Calculations on ZrZn2 (space group Fd-3m, no. 227) (constrained to the TaZn2 lattice) with DFT (PBE) yield a mean distance to the nearest neighbour of 2.656 Å and a mean distance from the Zr site to its 16 nearest neighbours of 2.977 Å.

Calculations on γ-molybdenum monocarbide (shear strain of +2.25% between the [1-100] and [11-20] directions) with DFT (PBE) yield a mean distance to the nearest neighbour of 2.192 Å, a shortest distance from Mo to its first shell of neighbours of 2.192 Å and a longest distance from Mo to its first shell of neighbours of 2.206 Å.

With DFT (PBEsol), we obtain for Ca3SbPO8 (space group R3m, no. 160) (constrained to the Ca3AsPO8 lattice) a mean distance to the nearest neighbour of 1.825 Å and a mean distance from the Sb site to its 4 nearest neighbours of 1.836 Å.

With DFT (PBEsol), we obtain for lead iron tantalate (Pb2FeTaO6) (space group P4/mmm, no. 123) (shear strain of +5.4% between the [110] and [001] directions) (remark: not the ground state) a mean distance to the nearest neighbour of 2.105 Å, a shortest distance from Fe to its first shell of neighbours of 1.974 Å and a longest distance from Fe to its first shell of neighbours of 2.047 Å.